Simulation summary

B3LYP-D4/C-PCM predicts that the first transition state in the aqueous cleavage of the Si-O bond of Si(SiH3)3-OH (a cluster model of silicon) by OH⁻ (3 further explicit waters, etchant at 1 mol/L, associative path; at this point: Si-O forms and H transfer) has a Si–O(leaving group) distance of 1.706 Å, an abs(ν_imag) of 619 cm^-1, a r(Si–O, forming) of 2.716 Å and an angle between the incoming and leaving groups at the reaction center of 178 degrees.

rev-vdW-DF2 predicts that the reaction cyclo[CH2CH2CH2CH2CH]* → cyclo[CH2CH2CH2CHCH]* + H* on Mo/N-terminated β-Mo2N(001) (remark: not checked against measurements) has an energy change of the surface reaction, each species adsorbed on its own of -0.41 eV.

r2SCAN+rVV10+SOC predicts that substrate-free 1L 2H-WSe2 containing an intralayer Ru interstitial (remark: the same atoms are lower as another defect; such values missed their lab check) has a transition level ε(1+/0) measured from the VBM of -0.09 eV, a transition level ε(1+/0) measured down from the CBM of 1.51 eV, a (+1/0) transition level referenced to vacuum of -5.18 eV, a transition level ε(0/1−) measured from the VBM of 0.93 eV, a transition level ε(0/1−) measured down from the CBM of 0.48 eV and a (0/-1) transition level referenced to vacuum of -4.16 eV.

r2SCAN+rVV10 gives the etch step (*O)SiF3 + HCl(g) → *OH + SiClF3(g) (HCl breaking the last Si-O back bond; once the site has reacted with 2 HF) on SiO2 (amorphous, F coverage 4.1 nm⁻²) (at the Si that starts bonded to F at 1.56, F at 1.57, F at 1.57 and O at 1.60 Å, whose 1.60 Å bond breaks, 1.45 nm² cell) (remark: not checked against measurements; one patch of a glass that a learned potential made; one site of one small amorphous model; the surface is metastable, as it has a lower form) a pre-reaction adsorption energy (negative = favorable) of -0.26 eV, a ΔE (separated reactants → separated products) of 0.51 eV, a reaction energy from separated reactants to adsorbed products of 0.14 eV and an E_des of the gaseous product of 0.37 eV.

r2SCAN+rVV10 gives a vacuum-separated Hf0.5Zr0.5O2 (100) slab containing 6 cation planes and constructed from the non-centrosymmetric orthorhombic structure (space group Pca2_1) (polar axis c, Hf and Zr in alternate planes, 1×2 cell, bare, doped with 1 Si for Hf per 51 Å² cell, dopants in the second cation layer at the face with the lower vacuum level before doping) (remark: not checked against measurements; the doped film is only metastable) an average bond-vector distortion on doping, cation layer 1 counted from the higher-vacuum-level face of the undoped film of 0.02 Å, an average bond-vector distortion on doping, cation layer 2 counted from the higher-vacuum-level face of the undoped film of 0.04 Å, an average bond-vector distortion on doping, cation layer 3 counted from the higher-vacuum-level face of the undoped film of 0.07 Å, an average bond-vector distortion on doping, cation layer 4 counted from the higher-vacuum-level face of the undoped film of 0.17 Å, an average bond-vector distortion on doping, cation layer 5 counted from the higher-vacuum-level face of the undoped film of 0.41 Å and an average bond-vector distortion on doping, cation layer 6 counted from the higher-vacuum-level face of the undoped film of 0.34 Å.

harmonic transition-state theory on rev-vdW-DF2 predicts that the reaction Ir(MeCp)(cod)* → Ir(cyclo[C(CH2)CHCHCHCH])(cod)* + H* on Ir(211) precovered with 7.7 CO per nm² (1.82 nm² cell, cod: 1,5-cyclooctadiene) (remark: this method missed its lab check on clean surfaces' barriers; may be too fast, as any rise to the separated fragments isn't counted) has a log10 of the forward rate coefficient in s⁻¹ at 200 °C of 7.9, a log10 of the forward rate coefficient in s⁻¹ at 300 °C of 8.8 and a log10 of the forward rate coefficient in s⁻¹ at 400 °C of 9.4.

r2SCAN molecular dynamics predicts that one impact of a neutral 25 eV Ar atom on reconstructed variant of F-bearing amorphous Al2O3 (incident along the normal, aimed at a point 0.1 Å from the middle of the widest gap between the top atoms, on a line that passes 0.39 Å from Al 1.4 Å below the top and 1.55 Å from O 0.9 Å below the top, slab at 0 K, depths below the host's highest atom, negative above it) (remark: one trajectory, not a mean; a learned potential made the glass) has a projectile depth after 1.2 fs of -2.49 Å, a projectile depth after 7.1 fs of -1.84 Å, a projectile depth after 13 fs of -1.19 Å, a projectile depth after 19 fs of -0.56 Å, a projectile depth after 25.2 fs of -0.01 Å and a projectile depth after 28.2 fs of 0.12 Å.

DD-PBE0 on HSE06 geometries gives Zr(Hf)-F(O) in hafnium(IV) oxide (Pca21) (charge 0, spin 1/2, on the O site with 3 Hf at a mean 2.10 Å, about C1 symmetry, nucleus: Zr with 6 O at 2.10 to 2.38 Å and 1 F at 2.21 Å, part of the defect and with the most spin) (remark: hardly checked against measurements for such a metal; the electron may be partly the host's own; the orbital term is left out, and may be large; the isotropic part lacks core polarization) a ⁹¹Zr anisotropic hyperfine coupling constant b (A∥ = a + 2b) of -14.5 MHz.

PBEsol gives ZnO, layered hexagonal, buckling suppressed by constraint, Ce dopant on 2.08% and compensating V_cation on 2.08% of cation sites (stress-free, one quasi-random Zn46CeO48 cell) (remark: not checked against measurements) a ΔE relative to wurtzite of 118.6 meV per formula unit.

a mean-field microkinetic model on optB88-vdW//rev-vdW-DF2 (worse than guessing on published processes) predicts that thermal ALD of TiSi2 on Si/Ti-terminated C54-TiSi2(131) (axes a < b < c) from TiCpCl3, then Si2Cl6, then H2 (doses: 10 Pa for 2 s then 100 Pa for 10 s then 100 Pa for 10 s, with 5 s purges) (remark: this model missed its lab check; the model has no sink for the precursor's carbon, so any that stays limits growth; no growth of TiSi2, with solid SiC favoured; that may be false, as this functional puts deposition too far uphill; not yet steady) has a net per-cycle Si growth at 300 °C of 0.00 atoms/nm² and a net per-cycle Ti growth at 300 °C of 0.00 atoms/nm².

r2SCAN+rVV10 gives a Cl atom (in Cl4Mo; bonded to Mo, and to Cu of the surface; one of 2 alike) of the adsorbed product of the step MoCl5 → MoCl4* + Cl* on pristine copper (110) substrate (coverage 0.93 per nm²) (remark: the product may have lower forms) an interatomic distance between bonded Cl and Mo atoms of 2.43 Å, a r(Cl_ads–Cu_surf) of 2.24 Å and a vertical position with respect to the top non-H surface atom prior to adsorption of 2.3 Å.

r2SCAN+rVV10 predicts that a shorted capacitor of polar (Pca21) Hf0.5Zr0.5O2 (001) between Mo(110) electrodes (8 cation planes thick, ordered alloy, bcc Mo strained to fit the film, single domain, polarization counted from cubic fluorite, with Sn in place of all the outermost cations at its top interface, polarized away from the top interface, planes counted from the interface that the polarization points away from) (remark: not checked against measurements; an interface reacted) has an electronic density of states D(E_F) in cation layer 1 of 0.063 per eV per cation, an electronic density of states D(E_F) in cation layer 2 of 0.0053 per eV per cation, an electronic density of states D(E_F) in cation layer 3 of 0.00055 per eV per cation, an electronic density of states D(E_F) in cation layer 4 of 5.1e-05 per eV per cation, an electronic density of states D(E_F) in cation layer 5 of 4.3e-05 per eV per cation and an electronic density of states D(E_F) in cation layer 6 of 0.00057 per eV per cation.

ωB97M-V/SMD//B3LYP-D4 predicts that the Al(OH)2(H2O)-OSi(OH)3 + H2PO4⁻ reaction in water (Al–O bond breaking, Al silicate cluster model) (3 further explicit waters, etchant at 1 mol/L, an alternative to the lowest path found, a path on which the metal first binds the new group) (remark: this method missed its lab check; the metal has fewer neighbors than in many solids, so may react far more easily than its film; the metal may hold too few waters; ωB97M-V's barriers on metals are below measured ones; forms with a further bridge, which can be much lower, were left out) has an overall free-energy barrier ΔG‡ (25 °C, largest climb from the reactants or any earlier minimum) of 43.1 kJ mol⁻¹.

HSE06 on r2SCAN geometries gives an O atom (bonded to 3 Ga; 3.93 Å from the defect) at interstitial H (charge -1; as a hydroxyl; nearest metals Ga at 2.3 Å, Ga at 2.3 Å, Ga at 2.4 Å, Ga at 2.5 Å and Ga at 2.9 Å) in amorphous Ga2O3 (remark: such values missed their lab check; a learned potential made the glass; metals trap two of the electrons; includes a lasting rearrangement of the glass) a ¹⁷O QCC (C_Q) of 5.83 MHz.

ωB97M-V/SMD//B3LYP-D4 predicts that SiF3-SiH3 + OH⁻ + N(CH3)4⁺ (aqueous Si–Si cleavage, Si cluster model) (3 further explicit waters, etchant at 1 mol/L, its parts already together, associative path) (remark: this method missed its lab check; no saddle was found, so a constrained structure stands in for it) has a G(TS1) − G(separated reactants) for Si–O bond formation with H transfer at 25 °C of 33.0 kJ mol⁻¹.

LDA predicts that antipolar orthorhombic HfO2 (Pbca) with Y substituting 6.25% of cation sites and 1.56% compensating O-site vacancies, dopants ordered plane by plane into adjacent cation planes perpendicular to the polar phase's c axis (stress-free, Hf30Y2O63 cell) has a smallest pseudocubic lattice constant of 4.967 Å, an intermediate pseudocubic lattice constant of 5.028 Å and a longest pseudocubic lattice constant of 5.185 Å.